Calculations on Sr2MnHfO6 [I4/m, no. 87] (temperature: 300) with hybrid DFT (HSE06) (remark: without scattering by spins) yield a largest eigenvalue of the κ_l tensor at 300 K (HSE06 + BTE) of 4.28 W m-1 K-1, a direction-averaged LTC in the isotopically pure limit at 300 K (phonon BTE at the HSE06 level) of 3.97 W m-1 K-1, a lattice contribution to the a-axis thermal conductivity at 300 K (HSE06 + BTE) of 3.80 W m-1 K-1, a κ_L along b at 300 K (BTE, HSE06) of 3.80 W m-1 K-1 and a c-axis lattice thermal conductivity at 300 K from the Boltzmann transport equation with HSE06 of 4.28 W m-1 K-1.
With r2SCAN+rVV10, we obtain for Cd2CP2O6Cl2·5H2O [P-1, no. 2] a highest zone-centre vibrational wavenumber excluding the longitudinal-optical (LO) shift of 3759 cm⁻¹, a wavenumber of the most intense Raman band in the 120–400 cm⁻¹ region of 369 cm⁻¹, an absolute Raman efficiency of the dominant line in the 120–400 cm⁻¹ window of 23.2 10⁻⁹ per cm and steradian, a peak area of the strongest Raman mode in the 120–400 cm⁻¹ region normalized to the area of the entire spectrum of 5 % and a Raman efficiency summed over all non-longitudinal modes between 120 and 400 cm⁻¹ of 123.4 10⁻⁹ per cm and steradian.
With DFT (r2SCAN), we obtain for AgCuAl2Se4 [I-4, no. 82] (temperature: 300) a phonon thermal conductivity along the c axis at 300 K from r2SCAN Boltzmann transport calculations of 1.59 W m-1 K-1 and a r2SCAN isotope effect P = (κ_pure − κ_nat)/κ_nat on the lattice thermal conductivity at 300 K of 0.48 %.
Calculations on Ag2BeSiSe4 [I-4] with r2SCAN+rVV10 yield a net magnetic moment μ of 0.00 μB per atom.
With DFT (r2SCAN), we obtain for Ca3Fe2Zr2SiO12 [I4_1/acd, no. 142] a net magnetic moment μ of 0.00 μB per atom.
With Boltzmann equation in the hybrid HSE06, with Sc's mass set to 88.9, we obtain for thortveitite (Sc2Si2O7) (temperature: 300, mass of: Sc, mass: 88.9) a relative coherence contribution to the lattice thermal conductivity at 300 K (BTE, HSE06, mass of one element modified) of 3.48 %, a proportion of heat-carrying phonon scattering due to 4-phonon interactions at 300 K (Peierls-Boltzmann equation, HSE06 hybrid functional, one element assigned a different mass) of 16.5 %, a 50% heat accumulation mean free path Λ_50 at 300 K from the Boltzmann transport equation (HSE06, mass substitution on one element) of 48.0 nm, an a-axis lattice thermal conductivity at 300 K (BTE, HSE06, atomic mass of one element modified) of 9.51 W m-1 K-1, a HSE06 phonon thermal conductivity in the b direction at 300 K from Boltzmann transport theory with one element's mass artificially altered of 7.70 W m-1 K-1 and a κ_lat,c (300 K, BTE, HSE06, mass substitution on one element) of 9.72 W m-1 K-1.
Calculations on the (1 1 -1) ScO2 surface [C2/m, no. 12] with DFT (r2SCAN) yield an ionization potential (IP) of 5.72 eV.
With DFT (r2SCAN), we obtain for the (2 0 -1) Cd3Ga2Te6 surface [C2, no. 5] an ionization potential (IP) of 5.10 eV.
With r2SCAN, harmonic, we obtain for Zn3InGaO6 [R3m] an RMS displacement of In along one axis at 298 K (r2SCAN) of 0.0682 Å.
With HSE06 with spin-orbit coupling where it matters, averaged at 300 K, we obtain for Ta2SbS10 [P2_12_12, no. 18] a direction-averaged hole mass from HSE06 of 4.52 m₀.
With the Boltzmann equation for a metal (on r2SCAN's electron-phonon coupling, with PBEsol's spin-orbit correction), we obtain for HfZr5Si4 [P4/m, no. 83] an electron λ_mfp(300 K) of 4.51 nm, an intrinsic (phonon-limited) resistivity ρ_e-ph at T = 300 K (r²SCAN plus SOC correction, if any) of 37.25 μΩ-cm, a r2SCAN square-wire resistivity ρ (w = 8 nm, T = 300 K, any SOC correction included) of 44.5 μΩ-cm, a Drude relaxation time at 300 K (r2SCAN, with any spin-orbit correction) of 11.6 fs, a resistivity along the most resistive direction divided by that along the least resistive (r²SCAN, any spin-orbit correction included) of 1.31 and an electrical resistivity due to phonon scattering at 300 K in the direction of highest conductivity (r²SCAN plus any spin-orbit coupling correction) of 31.34 μΩ-cm.
With DFT (r2SCAN), we obtain for CuNi2Mn3(PO4)6 [R3, no. 146] an atomic volume of 11.3 Å^3/atom.
Calculations on the (011) surface of La5Bi4Se [Immm] with DFT-PBEsol yield a surface formation energy of 0.71 J m-2.
Calculations on the (11-20) Zn4Se3S surface [R3m, no. 160] with DFT (r2SCAN) yield an ionization potential (IP) of 6.03 eV.
With Meep, on r2SCAN, we obtain for LaCu3 [Pnma, no. 62] a WGP extinction ratio at 365 nm of 25.8 dB and a wire grid polarizer transmission (365 nm) of 66 %.
With DFT (r2SCAN), we obtain for Hf4Co [Cmcm] an atomic volume of 19.9 Å^3/atom.